We ran HISS on C8H9NOS in P-1 and found that its conduction-band effective mass is 3.50 m₀.